Simulation summary

crystal	symmetry	case	method	computed E_g [eV]
trigonal ZrTaNb2N4	P3m1	(11-20)-oriented surface, slab thickness = 6.0 Å	GGA-PBEsol	0.00
orthorhombic MgCdHgTe3	Imm2	-	HSE06@PBE	1.32